Compound & Space group & System & Method & Remark & Electronic density of states near the Fermi level (within about 0.2 eV) [states/eV per atom] \\
\hline
BaSrTaNbO6 & F-43m & - & DFT (LDA) & - & 0.242 \\
CrNi3 & Pmmm & +1.5% (001) biaxial strain, out-of-plane dimension fixed & optB86b-vdW & doubtful: the cells may be in different spin or electronic states, so their differences needn't come from the stated change & 1.357 \\